We ran rev-vdW-DF2 on SiBrI₃* → SiI₃* + Br* on the Mo/Si-terminated (110) surface of tetragonal MoSi₂ (remark: the barrier may be too low, as DFT didn't follow the whole path) and found that its Br-Si distance in the transition state (breaking bond) is 3.62 Å, its magnitude of the transition state's imaginary frequency (rigid slab) is 25 cm-1, its net Bader charge on the adsorbate in the transition state is -0.80 e and its zero-point correction to the forward barrier is -0.01 eV.